HfZrCN (I-4m2, tetragonal) | PET-OMAD-S (machine-learned potential) | formation energy -1.54 eV/atom
Al4AsPS3 (P-6m2, hexagonal) | r²SCAN+D3(BJ) (remark: doubtful: it includes the strain energy of another functional's geometry) | formation energy -0.59 eV/atom